Calculated properties

1. ZrO₂ with an amorphous structure, one He atom, at one cell's bottleneck, in a ring of 4 Zr and 4 O atoms, centred 0.52 Å from the nearest atom of the undisturbed glass, closest contact He to O 2.23 Å: rev-vdW-DF2 on r2SCAN+rVV10 geometries (remark: not checked against measurements; a learned potential made the glass; bonds of the glass change) activation energy for permeation, from the gas phase to the top of the easiest path through the glass 1.87 eV, migration barrier from the lowest-energy site to the highest saddle point on the most favorable path through the glass 1.65 eV
2. amorphous SiO₂ slab bearing 4.1 OH per square nanometer of surface, band of the bend of OH bonded to Si (the 3rd highest in wavenumber of 3 such; 4 modes per cell) at the reacting site before the step O-H* + SiMe3Cl → O-SiMe3* + HCl, 1.5 nm² cell: r2SCAN+rVV10 (remark: such values missed their lab check in r2SCAN+rVV10; one small patch, and a learned potential made the glass) minimum harmonic wavenumber among the band's modes 848 cm⁻¹, upper end of the band's harmonic frequency range 919 cm⁻¹
3. the gas-phase reaction [Sn(NMe2)2]2 → 2 Sn(NMe2)2: a collision-limit estimate on ωB97M(2)//PBE0-D3(BJ) (remark: not checked against measurements) common logarithm of an upper bound on the high-pressure-limit rate constant in s⁻¹ at 200 °C 5.1, common logarithm of an upper bound on the high-pressure-limit rate constant in s⁻¹ at 300 °C 7.7, common logarithm of an upper bound on the high-pressure-limit rate constant in s⁻¹ at 400 °C 9.5
4. amorphous Si3N4 with 4.3 NH2 and 4.3 NH per nm², reaction BuNH2 → C4H10N* + H* (by N-H scission, opening one of the surface's Si-N bonds; BuNH2 = butylamine), 1.16 nm² cell, gas at 10 Pa: transition-state theory on rev-vdW-DF2//r2SCAN+rVV10 (remark: this method missed its lab check on sticking probabilities; its edge-sharing tetrahedra may be unusually reactive; one patch of a glass that a learned potential made; the product can fall back, so it assumes a further step that takes 1 s; the slab has a lower form; with estimated vibrations) log10(net TOF / s⁻¹) at 150 °C, without competing reactions -10.6, log10(net TOF / s⁻¹) at 250 °C, without competing reactions -10.2, log10(net TOF / s⁻¹) at 350 °C, without competing reactions -10.9, log10(net TOF / s⁻¹) at 450 °C, without competing reactions -11.4
5. loss of F⁻ from SiHFBr on gas-phase electron attachment to leave neutral SiHBr: ωB97M-V//ωB97X-D3(BJ) (remark: not checked against measurements) minimum energy thermochemically required for the reaction at 0 K 1.61 eV
6. single gas-phase pair of neutral Ge and Sr atoms, lowest electronic state found, spin-unrestricted: scalar-relativistic r2SCAN ⟨S**2⟩ at r = 0.7 Å 6.02, ⟨S**2⟩ at r = 0.8 Å 0.00, ⟨S**2⟩ at r = 0.9 Å 0.00, ⟨S**2⟩ at r = 1 Å 0.00, ⟨S**2⟩ at r = 1.1 Å 0.00, ⟨S**2⟩ at r = 1.2 Å 0.00
7. clean AlN(101̄0) surface after uptake of 6.5 H atoms/nm², reaction 1/2 H2(g) → H(surface), 0.93 nm² cell: rev-vdW-DF2//r2SCAN+rVV10 (remark: not checked against measurements) mean reaction energy between zero coverage and this coverage -0.81 eV, incremental reaction energy, averaged from 4.3 per nm² up to this coverage -0.69 eV
8. single gas-phase pair of neutral He and Rb atoms, lowest electronic state found, relative to the separate atoms: scalar-relativistic Hartree-Fock (remark: not checked against measurements) two-body interaction energy at 0.3 Å separation 659.0 eV, two-body interaction energy at 0.35 Å separation 477.1 eV, two-body interaction energy at 0.4 Å separation 356.4 eV, two-body interaction energy at 0.45 Å separation 269.9 eV, two-body interaction energy at 0.5 Å separation 205.9 eV, two-body interaction energy at 0.6 Å separation 123.4 eV
9. anatase TiO₂ (100) (bulk I41/amd, free-standing slab, 8 cation layers), 2×1 cell, with 4 HCl taken up on each face per 72 Å² cell: r2SCAN+rVV10 (remark: the same calculation in HSE06 missed its lab check; sensitive to the arrangement of H; the k-mesh can miss a band edge) ionisation potential from the bulk valence band maximum averaged over the two faces 8.46 eV
10. gas-phase reaction TiCl3(NEtMe) → TiCl2(NEtMe) + Cl: a collision-limit estimate on CCSD(T)//PBE0-D3(BJ) (remark: not checked against measurements) common logarithm of an upper bound on the high-pressure-limit rate constant in s⁻¹ at 200 °C -27.8, common logarithm of an upper bound on the high-pressure-limit rate constant in s⁻¹ at 300 °C -19.9, common logarithm of an upper bound on the high-pressure-limit rate constant in s⁻¹ at 400 °C -14.4
11. tetragonal ZrO₂ (P42/nmc) whose cation sites are 6.25% Gd and 3.12% Ge and whose O sites are 1.56% vacant for charge compensation, stress-free, one quasi-random Zr29Gd2GeO63 cell: r2SCAN (remark: not checked against measurements) mean optical dielectric constant 4.98
12. gaseous AuI, name: gold monoiodide: B2GP-PLYP-D3(BJ)//ωB97X-D3(BJ) (remark: not checked against measurements; includes a large, rough spin-orbit shift) vertical IP 9.03 eV, adiabatic IP 9.03 eV